Computed values

| Crystal | System | Method | Remark | Energy relative to the polar Pca21 phase [meV per formula unit] |
|---|---|---|---|---|
| antipolar Pbca phase of ZrO2 with 3.12% cation-site Sc and 1.56% anion-site H substitution | stress-free, Zr31ScO63H SQS supercell, one configuration | HSE06 on r²SCAN+rVV10 geometries | not checked against measurements | -6.2 |
| monoclinic P21/c HfO2 with 12.5% cation-site Eu doping and 3.12% of O sites vacant for charge compensation | stress-free, Hf28Eu4O62 SQS supercell, one configuration | r²SCAN+rVV10 | not checked against measurements | -15.4 |
| tetragonal HfO2 (P42/nmc) doped with carbon on 1.56% of the anion sites, charge-balanced by oxygen vacancies on 1.56% of the O sites | no external stress, supercell composition Hf32CO62 | DFT (PBEsol) | the same calculation in r2SCAN+rVV10 missed its lab check; the tetragonal cell is distorted, and is tetragonal only on average | 35.9 |
| Sc/P-codoped HfO2 in the antipolar Pbca phase, 9.38 cation% Sc and 9.38 cation% P | stress-free, Hf26Sc3P3O64 SQS supercell, one configuration | DFT (PBEsol) | not checked against measurements | 12.2 |
| Pbcn-phase HfO2:Sr, 3.12% cation-site substitution, 1.56% compensating V_O and 3.12% uncompensated V_O on the O sublattice | stress-free, Hf31SrO61 SQS supercell, one configuration | r²SCAN+rVV10 | not checked against measurements; an electronic state is unsure | 99.2 |
| Mg,Ta:Hf0.5Zr0.5O2, orthorhombic Pbcn, 3.12% Mg + 6.25% Ta on cation sites | stress-free, Zr15Hf14Ta2MgO64 SQS supercell, one configuration | DFT (r2SCAN) | not checked against measurements | 29.8 |
| tetragonal (P42/nmc) Hf0.5Zr0.5O2 with Al on 6.25% of the cation sites and H on 3.12% of the anion sites | stress-free, one quasi-random Hf15Zr15Al2O62H2 cell | HSE06 on r²SCAN+rVV10 geometries | the same calculation in r2SCAN+rVV10 missed its lab check; the tetragonal cell is distorted, and is tetragonal only on average | 11.8 |
| Si+Ce co-substituted Hf0.5Zr0.5O2 with the tetragonal P42/nmc structure (cation-site fractions: 3.12% Si, 3.12% Ce) | stress-free, Hf15Zr15SiCeO64 SQS supercell, one configuration | DFT (PBEsol) | the same calculation in r2SCAN+rVV10 missed its lab check; the tetragonal cell is distorted, and is tetragonal only on average | -1.9 |
| P21/c monoclinic phase of ZrO2 with Y dopants on 6.25% of cation sites and V co-dopants on 6.25% | stress-free, Zr28Y2V2O64 SQS supercell, one configuration | DFT (r2SCAN) | not checked against measurements | -35.6 |
| Mg,W:HfO2, orthorhombic Pbcn, 3.12% Mg + 3.12% W on cation sites | stress-free, Hf30MgWO64 SQS supercell, one configuration | r²SCAN+rVV10 | not checked against measurements | 47.3 |
| orthorhombic antipolar Hf0.5Zr0.5O2 (space group No. 61, Pbca) containing terbium on 12.5% of its cation sites and charge-balancing oxygen vacancies on 3.12% of its O sites | stress-free, Hf14Zr14Tb4O62 SQS supercell, one configuration | DFT (LDA) | not checked against measurements | -0.4 |
| Hf0.25Zr0.75O2, tetragonal, S.G. P42/nmc, 3.12% of cation sites occupied by Ge | stress-free, Zr24Hf7GeO64 SQS supercell, one configuration | DFT (LDA) | the same calculation in r2SCAN+rVV10 missed its lab check | -4.2 |
| antipolar Pbca phase of ZrO2 with 6.25% cation-site Sc and 3.12% anion-site Cl substitution | stress-free, Zr30Sc2O62Cl2 SQS supercell, one configuration | HSE06 on r²SCAN+rVV10 geometries | not checked against measurements | -10.9 |
| monoclinic P21/c Hf0.5Zr0.5O2 with 6.25% cation-site Tb doping and 1.56% of O sites vacant for charge compensation | stress-free, Hf15Zr15Tb2O63 SQS supercell, one configuration | DFT (r2SCAN) | not checked against measurements | -44.5 |
| oxygen-deficient antipolar Pbca Hf0.5Zr0.5O2 with cation fractions of 6.25% Al and 6.25% Gd compensated by vacancies at 3.12% of the oxygen positions | stress-free, Hf14Zr14Al2Gd2O62 SQS supercell, one configuration | DFT (r2SCAN) | not checked against measurements | -14.3 |
| Si+Sn co-substituted HfO2 with the tetragonal P42/nmc structure (cation-site fractions: 3.12% Si, 3.12% Sn) | stress-free, Hf30SiSnO64 SQS supercell, one configuration | DFT (PBEsol) | the same calculation in r2SCAN+rVV10 missed its lab check; the tetragonal cell is distorted, and is tetragonal only on average | 18.0 |